{"compound": "amorphous Si3N4 with 4.3 NH2 and 4.3 NH per 100 Å² of surface", "system": "butylamine adsorbed, 1.16 nm² of surface per supercell", "method": "transition-state theory on r²SCAN+rVV10", "remark": "not checked against measurements; one patch of a glass that a learned potential made; the slab has a lower form", "Arrhenius activation energy of molecular desorption at 250 °C [eV]": 0.77, "log10 of the pre-exponential factor for molecular desorption in s⁻¹ at 250 °C": 18.4, "decadic logarithm of the molecular desorption rate constant in s⁻¹ at 150 °C": 9.2, "decadic logarithm of the molecular desorption rate constant in s⁻¹ at 250 °C": 11.0, "decadic logarithm of the molecular desorption rate constant in s⁻¹ at 350 °C": 12.2, "decadic logarithm of the molecular desorption rate constant in s⁻¹ at 450 °C": 13.0}
{"compound": "amorphous HfO2 with 6.7 OH per nm²", "system": "WCl5 adsorbed, 1.19 nm² cell", "method": "transition-state theory on r²SCAN+rVV10", "remark": "not checked against measurements; includes a rearrangement of the surface; one patch of a glass that a learned potential made", "Arrhenius activation energy of molecular desorption at 250 °C [eV]": 2.95, "log10 of the pre-exponential factor for molecular desorption in s⁻¹ at 250 °C": 18.1, "decadic logarithm of the molecular desorption rate constant in s⁻¹ at 150 °C": -17.0, "decadic logarithm of the molecular desorption rate constant in s⁻¹ at 250 °C": -10.3, "decadic logarithm of the molecular desorption rate constant in s⁻¹ at 350 °C": -5.7, "decadic logarithm of the molecular desorption rate constant in s⁻¹ at 450 °C": -2.5}
{"compound": "bare TiN(100) slab", "system": "WCl5 adsorbed on a full inhibitor layer of aniline (bound by aniline → C6H6N* + ½ H2; 4.5 per nm²), 1.78 nm² of surface per supercell", "method": "transition-state theory on optB88-vdW//r²SCAN+rVV10", "remark": "not checked against measurements; its electronic state is in doubt; the adsorbed precursor is ionized, so this holds only at about one per cell; with estimated vibrations", "Arrhenius activation energy of molecular desorption at 400 °C [eV]": 0.74, "decadic logarithm of the molecular desorption rate constant in s⁻¹ at 250 °C": 9.8, "decadic logarithm of the molecular desorption rate constant in s⁻¹ at 400 °C": 11.5, "decadic logarithm of the molecular desorption rate constant in s⁻¹ at 550 °C": 12.4}
{"compound": "methylated amorphous SiO2 (a model of SiOCH), with 2.8 Si-CH3 and 1.4 OH per nm²", "system": "RuO4 adsorbed on a full inhibitor layer of butanoic acid (bound by nPrCOOH + OH* → C4H7O2* + H2O; 0.7 per nm²), 1.45 nm² cell", "method": "transition-state theory on ωB97M-V//r²SCAN+rVV10", "remark": "not checked against measurements; one patch of a glass that a learned potential made; the slab may have a lower form; with estimated vibrations", "Arrhenius activation energy of molecular desorption at 250 °C [eV]": 0.31, "decadic logarithm of the molecular desorption rate constant in s⁻¹ at 150 °C": 11.6, "decadic logarithm of the molecular desorption rate constant in s⁻¹ at 250 °C": 12.4, "decadic logarithm of the molecular desorption rate constant in s⁻¹ at 350 °C": 12.8}
{"compound": "bare Mo(110)", "system": "GaCl3 adsorbed on a full inhibitor layer of aniline (bound by aniline → C6H6N* + ½ H2; 2.6 per nm²), 1.54 nm² cell", "method": "transition-state theory on rev-vdW-DF2//r²SCAN+rVV10", "remark": "not checked against measurements; with estimated vibrations", "Arrhenius activation energy of molecular desorption at 250 °C [eV]": 1.24, "decadic logarithm of the molecular desorption rate constant in s⁻¹ at 150 °C": 2.5, "decadic logarithm of the molecular desorption rate constant in s⁻¹ at 250 °C": 5.3, "decadic logarithm of the molecular desorption rate constant in s⁻¹ at 350 °C": 7.2}
{"compound": "non-crystalline TiO2 with 4.1 surface OH groups per square nanometer", "system": "TiCl4 adsorbed on a full inhibitor layer of butanethiol (bound by BuSH + OH* → C4H9S* + H2O; 2.7 per nm²), less one molecule per cell,, 1.46 nm² of surface per supercell", "method": "transition-state theory on optB88-vdW//r²SCAN+rVV10", "remark": "not checked against measurements; one patch of a glass that a learned potential made; with estimated vibrations", "Arrhenius activation energy of molecular desorption at 250 °C [eV]": 1.45, "decadic logarithm of the molecular desorption rate constant in s⁻¹ at 150 °C": -0.2, "decadic logarithm of the molecular desorption rate constant in s⁻¹ at 250 °C": 3.1, "decadic logarithm of the molecular desorption rate constant in s⁻¹ at 350 °C": 5.4}
{"compound": "clean W(110) surface", "system": "Mo(CO)6 adsorbed on a full inhibitor layer of trichloro(propyl)silane (bound by Si(nPr)Cl3 → SiC3H7* + 3 Cl*; 1.3 per nm²), less one molecule per cell,, 1.48 nm² of surface per supercell", "method": "transition-state theory on rev-vdW-DF2//r²SCAN+rVV10", "remark": "not checked against measurements; the adsorbed molecule has taken so much charge that it has all but reacted; with estimated vibrations", "Arrhenius activation energy of molecular desorption at 250 °C [eV]": 4.92, "decadic logarithm of the molecular desorption rate constant in s⁻¹ at 150 °C": -39.1, "decadic logarithm of the molecular desorption rate constant in s⁻¹ at 250 °C": -27.9, "decadic logarithm of the molecular desorption rate constant in s⁻¹ at 350 °C": -20.3}
{"compound": "non-crystalline Al2O3 with 7.2 surface OH groups per square nanometer", "system": "FC6H4NH2 adsorbed, 1.11 nm² of surface per supercell", "method": "transition-state theory on optB88-vdW//r²SCAN+rVV10", "remark": "not checked against measurements; one patch of a glass that a learned potential made; the slab has a lower form", "Arrhenius activation energy of molecular desorption at 250 °C [eV]": 1.38, "decadic logarithm of the molecular desorption rate constant in s⁻¹ at 150 °C": 1.9, "decadic logarithm of the molecular desorption rate constant in s⁻¹ at 250 °C": 5.1, "decadic logarithm of the molecular desorption rate constant in s⁻¹ at 350 °C": 7.2, "decadic logarithm of the molecular desorption rate constant in s⁻¹ at 450 °C": 8.7}
{"compound": "bare Cu(111)", "system": "bis(cyclopentadienyl)ruthenium adsorbed on a full inhibitor layer of 3-hexyne (bound by hexyne → C6H9* + ½ H2; 2.7 per nm²), less one molecule per cell,, 1.48 nm² cell", "method": "transition-state theory on r²SCAN+rVV10", "remark": "not checked against measurements; with estimated vibrations", "Arrhenius activation energy of molecular desorption at 250 °C [eV]": 0.78, "log10 of the pre-exponential factor for molecular desorption in s⁻¹ at 250 °C": 16.3, "decadic logarithm of the molecular desorption rate constant in s⁻¹ at 150 °C": 6.9, "decadic logarithm of the molecular desorption rate constant in s⁻¹ at 250 °C": 8.8, "decadic logarithm of the molecular desorption rate constant in s⁻¹ at 350 °C": 9.9}
{"compound": "bare Ru(0001)", "system": "dicarbonyl(cyclopentadienyl)(ethyl)ruthenium adsorbed on a full inhibitor layer of aniline (bound by aniline → C6H6N* + ½ H2; 1.9 per nm²), 1.57 nm² cell", "method": "transition-state theory on optB88-vdW//r²SCAN+rVV10", "remark": "not checked against measurements; with estimated vibrations", "Arrhenius activation energy of molecular desorption at 250 °C [eV]": 1.47, "decadic logarithm of the molecular desorption rate constant in s⁻¹ at 150 °C": 2.4, "decadic logarithm of the molecular desorption rate constant in s⁻¹ at 250 °C": 5.8, "decadic logarithm of the molecular desorption rate constant in s⁻¹ at 350 °C": 8.0}
{"compound": "non-crystalline Ta2O5 with 4.7 surface OH groups per square nanometer", "system": "HfCl4 adsorbed on a full inhibitor layer of acetylacetone (enol) (bound by Hacac + OH* → C5H7O2* + H2O; 3.1 per nm²), 1.27 nm² of surface per supercell", "method": "transition-state theory on HSE06-D3(BJ)//r²SCAN+rVV10", "remark": "not checked against measurements; one patch of a glass that a learned potential made; the slab has a lower form; with estimated vibrations", "Arrhenius activation energy of molecular desorption at 250 °C [eV]": 1.87, "decadic logarithm of the molecular desorption rate constant in s⁻¹ at 150 °C": -4.4, "decadic logarithm of the molecular desorption rate constant in s⁻¹ at 250 °C": -0.1, "decadic logarithm of the molecular desorption rate constant in s⁻¹ at 350 °C": 2.8}
{"compound": "a-MoO3 with 4.1 OH/nm² (Mo native oxide model)", "system": "HfCl4 adsorbed on a full inhibitor layer of acetic acid (bound by AcOH + OH* → C2H3O2* + H2O; 4.1 per nm²), 1.46 nm² of surface per supercell", "method": "transition-state theory on ωB97M-V//r²SCAN+rVV10", "remark": "not checked against measurements; a structure isn't fully relaxed; one patch of a glass that a learned potential made; the reference layer relaxed to a lower form; with estimated vibrations", "Arrhenius activation energy of molecular desorption at 250 °C [eV]": 1.29, "decadic logarithm of the molecular desorption rate constant in s⁻¹ at 150 °C": 2.4, "decadic logarithm of the molecular desorption rate constant in s⁻¹ at 250 °C": 5.4, "decadic logarithm of the molecular desorption rate constant in s⁻¹ at 350 °C": 7.3}
{"compound": "disordered RuO2 layer on Ru(0001), with 3.8 OH per nm² (a model of ruthenium's native oxide)", "system": "acetylacetone (enol) adsorbed, 1.57 nm² of surface per supercell", "method": "transition-state theory on rev-vdW-DF2//r²SCAN+rVV10", "remark": "not checked against measurements; its electronic state is in doubt; one patch of a glass that a learned potential made", "Arrhenius activation energy of molecular desorption at 250 °C [eV]": 0.86, "decadic logarithm of the molecular desorption rate constant in s⁻¹ at 150 °C": 8.6, "decadic logarithm of the molecular desorption rate constant in s⁻¹ at 250 °C": 10.5, "decadic logarithm of the molecular desorption rate constant in s⁻¹ at 350 °C": 11.9, "decadic logarithm of the molecular desorption rate constant in s⁻¹ at 450 °C": 12.8}